Computed values

| Compound | Space group | System | Functional | Result | experiment |
|---|---|---|---|---|---|
| Ga5P2AsSb2 | Cm, No. 8 | -1.5% uniaxial strain parallel to [001] | DFT-PBEsol | directional harmonic mean hole mass ⟨1/mh*⟩⁻¹ 0.088 mₑ; strain-induced change in total energy 2.228 meV per atom; uniaxial stress (tension positive) -1.891 GPa | - |
| AgPb3 | I4/mmm, No. 139 | biaxial ε∥ = -0.75%, (100) plane | EAM (force field) | V/N 26.7 Å3/atom | - |
| CoS2 | Pa-3 | at 1.5 GPa | DFT-PBEsol | magnetic moment per atom 0.26 Bohr magnetons per atom | CoS2 (Pa-3) at ambient pressure: saturation moment per atom = 0.28 μB (ground state) |
| NbTi3Si4 | Pmmm, No. 47 | biaxial ε∥ = +1%, (001) plane | DFT-PBEsol | V/N 14.6 Å3/atom | - |